We ran r2SCAN meta-GGA on a vacant Ge site near the interface between a SiO₂ layer and the underlying Si₀.₇₅Ge₀.₂₅(001) held at the in-plane lattice constant of Si (2.1 Å into the Si0.75Ge0.25 from interface 1, at a site bonded to 1 Ge + 3 Si, Fermi level at the VBM of Si0.75Ge0.25, against Ge) (remark: one site in one model; a lower state of another sort isn't counted; not checked against measurements) and found that its formation energy (charge -1) is 2.40 eV.

When Re_6/ML-WSe₂ (ML = monolayer) (unreacted adsorbed state) is calculated with HSE06+D3(BJ)//r2SCAN+rVV10 (remark: the same calculation in r2SCAN+rVV10 missed its lab check; the program warned about an electronic state), the energy of the heaped or upright form less the flat-lying form is -2.66 eV.

We ran PBE0-D3(BJ) on the gas-phase reaction AlHMe2 → AlMe2 + H (remark: not checked against measurements) and found that its bond dissociation enthalpy at 298 K is 335.1 kJ/mol and its reaction entropy at 298 K and 1 bar is 110 J/(mol K).

When Ge on Zr's site next to a vacancy of O in monoclinic ZrO2 (space group P21/c) (charge 0, on the O site with 3 Zr at 2.05 to 2.16 Å) is calculated with r2SCAN meta-GGA, the Bader charge of O (mean over 2 atoms 3.0 Å from the defect's centre) is -1.32 e, the Bader charge of O (mean over 2 atoms 3.1 Å from the defect's centre) is -1.39 e, the Bader charge of Zr (one atom 3.1 Å from the defect's centre) is 2.63 e, the Bader charge of O (one atom 3.3 Å from the defect's centre) is -1.31 e, the Bader charge of O (one atom 3.4 Å from the defect's centre) is -1.32 e and the Bader charge of Zr (one atom 3.9 Å from the defect's centre) is 2.67 e.

We ran B3LYP-D4/C-PCM with 12 explicit outer waters on [Ga(C₄H₄O₆)(H₂O)₄]⁺(aq) (octahedral, singlet, ligand bound by 1 alcohol O and 1 carboxyl O, protonated at alcohol O and carboxyl O; ligand, in any protonation state: L-tartrate) and found that its mean bond length from Ga to the ligand's alcohol O is 1.918 Å, its mean bond length from Ga to the ligand's carboxyl O is 2.000 Å, its mean bond length from Ga to water is 2.026 Å, its number of hydrogen bonds donated to the outer waters is 8 and its number of hydrogen bonds accepted from the outer waters is 6.

When the reaction SiMe3(NMe2) → SiMe3* + NMe2* (SiMe3(NMe2) = (dimethylamino)trimethylsilane) on amorphous Ta₂O₅ surface bearing 4.7 OH groups per nm² (10 Pa gas pressure, 1.27 nm² cell) is calculated with transition-state theory on optB88-vdW//r2SCAN+rVV10 (remark: r2SCAN+rVV10 missed its lab check on sticking probabilities; one patch of a glass that a learned potential made; the slab has a lower form; with estimated vibrations), the log10 of the rate constant of the reaction from the adsorbed state in s⁻¹ (250 °C) is 5.7.

When polar orthorhombic ZrO₂ (space group 29) with cation-site Be at 3.12% and compensating O vacancies on 1.56% of the O sublattice ((111) layer strained biaxially by 0%, random alloy modelled by a single Zr₃₁BeO₆₃ SQS, no domain walls, long axis as 1 and polarization direction as 3, fluorite taken as the nonpolar reference) is calculated with r2SCAN+rVV10 (remark: functionals disagree widely), the clamped-ion piezoelectric constant e33 is 0.63 C/m² and the internal-strain part of the piezoelectric constant e33 is -2.84 C/m².

When the gas-phase reaction PH2(NiPr2) → PH2(NHiPr) + propene is calculated with transition-state theory on ωB97M(2)//PBE0-D3(BJ) (remark: not checked against measurements), the log10 of the high-pressure rate constant in s⁻¹ (200 °C) is -18.0, the log10 of the high-pressure rate constant in s⁻¹ (300 °C) is -12.5 and the log10 of the high-pressure rate constant in s⁻¹ (400 °C) is -8.6.

When HfI4 adsorbed on bare Ge(100), with buckled dimers (p(2×2)) (coverage 0.78 per nm², intact) is calculated with r2SCAN+rVV10 (remark: this method missed its lab check), the adsorption energy (negative if bound) is -1.97 eV.

When a Cl atom (bonded to Si; Cl-Si 2.26 Å) of intact adsorbed Si2Cl6 on clean (100) surface of silicon with p(2×2) ordering of buckled dimers (surface concentration Γ = 0.85 nm⁻²) is calculated with r2SCAN ΔSCF on r2SCAN+rVV10 geometries (remark: its lab check passed, but had no case like this; at best metastable, as a reacted form is lower), the core-level Cl 2p3/2 binding energy (from the vacuum level of the adsorbate-free surface, calibrated to one measured line) is 203.14 eV.

When an Na atom inserted into amorphous W₄N (largest interstitial voids as initial sites, relaxed, arithmetic mean over sites) is calculated with r2SCAN meta-GGA (remark: this method missed its lab check; a learned potential made the glass; the glass settled further at some sites; single hops understate the barrier to diffusion), the barrier of the easiest single hop is 2.43 eV and the solution energy at the easiest hop's saddle (against bulk Na) is 5.06 eV.

When O-site F in amorphous In-Zn mixed oxide ([In]:[Zn] = 5:1) (O site originally coordinated by three In atoms at 2.10, 2.11 and 2.15 Å) is calculated with HISS (remark: a learned potential made the glass; not checked against measurements; one site in one model; may include the glass's own relaxation; the ion has left its site, so it's more like an interstitial near a neutral vacancy; in a larger cell the conduction band may take its electrons), the transition level below conduction band (+1/-1) is -1.07 eV.

When calcium substituting for gallium (Ca_{Ga}) in beta-gallium sesquioxide (space group No. 12) (Ga_oct site, charge state -1, scattering by free carriers not included, isotropic average) is calculated with PBEsol (partly with r2SCAN force constants) + T-matrix and Boltzmann transport (remark: the same calculation in r2SCAN missed its lab check on dopants that give free carriers; the defect's scattering is probably a little low), the lattice thermal conductivity at 300 K (1e17 defects/cm³) is 17.0 W/(m K), the lattice thermal conductivity at 300 K (1e18 defects/cm³) is 16.9 W/(m K), the lattice thermal conductivity at 300 K (1e19 defects/cm³) is 16.7 W/(m K), the lattice thermal conductivity at 300 K (1e20 defects/cm³) is 15.2 W/(m K) and the lattice thermal conductivity at 300 K (1e21 defects/cm³) is 9.70 W/(m K).

When aluminium (space group No. 225) (stretched along [210], otherwise unconstrained) is calculated with r2SCAN meta-GGA, the distance between the Al-Al neighbours that the load stretches most (at 0% tensile strain) is 2.820 Å, the distance between the Al-Al neighbours that the load stretches most (at 1% tensile strain) is 2.844 Å, the distance between the Al-Al neighbours that the load stretches most (at 2.5% tensile strain) is 2.880 Å, the distance between the Al-Al neighbours that the load stretches most (at 5% tensile strain) is 2.943 Å, the distance between the Al-Al neighbours that the load stretches most (at 7.5% tensile strain) is 3.010 Å and the distance between the Al-Al neighbours that the load stretches most (at 10% tensile strain) is 3.083 Å.

When non-crystalline Ta₃₀Ti₄₅N₂₅ (quenched from the melt) is calculated with DFT (PBEsol) (remark: one sample is partly crystalline; a learned potential made the glass), the density of states at the Fermi level is 0.73 states/(eV atom).

When gaseous In(SH)3⁺ (doublet, cation of: tris(sulfanyl)indium) is calculated with ωB97X-D3(BJ), the zero-point energy is 0.774 eV, the lowest harmonic wavenumber is 61 cm-1 and the highest harmonic wavenumber is 2728 cm-1.

When the bond scission of adsorbed SiH₃SiH₂SiH₂ that gives SiH₂SiH₂* and SiH₃* on the Si-terminated (101̄2) surface of NbSi₂ is calculated with harmonic transition-state theory on optB88-vdW//rev-vdW-DF2 (remark: the same calculation in rev-vdW-DF2 missed its lab check on barriers), the log10 of the forward rate constant in s⁻¹ (200 °C) is 8.7, the log10 of the forward rate constant in s⁻¹ (300 °C) is 9.4 and the log10 of the forward rate constant in s⁻¹ (400 °C) is 9.9.

When the reaction MoCl5 → MoCl4* + Cl* on bare WC(0001), ending in W (10 Pa gas pressure, 0.88 nm² cell) is calculated with transition-state theory on optB88-vdW//r2SCAN+rVV10 (remark: r2SCAN+rVV10 missed its lab check on sticking probabilities; a lower, reacted state exists; an upper limit; no saddle was found), the log10 of the reaction probability per collision (250 °C) is 0.0.

When the reaction CH2N* → HCN* + H* on Ru/Si-terminated CsCl-type RuSi(110) is calculated with rev-vdW-DF2, the C-H distance in the transition state (breaking bond) is 1.61 Å, the magnitude of the transition state's imaginary frequency (rigid slab) is 613 cm-1, the net Bader charge on the adsorbate in the transition state is -1.13 e and the zero-point correction to the forward barrier is -0.17 eV.

When an isolated neutral Br–Pb atom pair (b = 0 trajectory on the lowest electronic state found, as a function of relative translational energy) is calculated with scalar-relativistic PBE0 (remark: not checked against measurements; lacks spin-orbit coupling, which matters here), the distance of closest approach (at 1 eV) is 1.982 Å, the distance of closest approach (at 3 eV) is 1.902 Å, the distance of closest approach (at 10 eV) is 1.732 Å, the distance of closest approach (at 30 eV) is 1.504 Å and the distance of closest approach (at 100 eV) is 1.215 Å.

We ran transition-state theory on optB88-vdW//r2SCAN+rVV10 on the reaction AcOH → OAc* + H* (by O-H scission; AcOH = acetic acid) on amorphous Al2O3 with 7.2 OH per nm² (1.11 nm² cell, gas at 10 Pa) (remark: r2SCAN+rVV10 missed its lab check on sticking probabilities; includes a surface proton's move; one patch of a glass that a learned potential made; the product can fall back, so it assumes a further step that takes 1 s; the slab has a lower form) and found that its log10 of the net rate per site in s⁻¹, ignoring competing reactions (150 °C) is 0.6, its log10 of the net rate per site in s⁻¹, ignoring competing reactions (250 °C) is -0.2, its log10 of the net rate per site in s⁻¹, ignoring competing reactions (350 °C) is -2.2 and its log10 of the net rate per site in s⁻¹, ignoring competing reactions (450 °C) is -3.7.

When wurtzite-type GaN with zinc substituted on 16.7% and titanium on 16.7% of the cation sites ((0001)-oriented film at 0% biaxial strain, single Ga₃₂Zn₈Ti₈N₄₈ special quasirandom structure) is calculated with DFT-LDA (remark: not checked against measurements), the static permittivity perpendicular to c (at fixed strain) is 11.75 and the static permittivity along c (at fixed strain) is 13.66.

We ran ωB97M-V/SMD//B3LYP-D4 on Si(SiH₃)F₂-SiH₃ + 2 HF (aqueous Si–Si cleavage, Si cluster model) (1 M pre-complexed etchant, +3 explicit H2O, associative route) (remark: this method missed its lab check) and found that its Gibbs energy barrier at 25 °C (largest rise from the reactants or any minimum reached first) is 89.6 kJ/mol and its log10 of the Eyring rate per bond in s⁻¹ (25 °C, 1 mol/L of preassociated etchant) is -2.9.

We ran r2SCAN meta-GGA on tungsten substituting for hafnium (W_{Hf}) in hafnium zirconate (space group No. 7) (total spin moment of 0 μB in the +2 charge state and 1 μB in the +1 charge state) and found that its mass-weighted displacement ΔQ between the charge states (+2/+1) is 1.74 amu^½ Å and its largest displacement of an atom between the charge states (+2/+1) is 0.12 Å.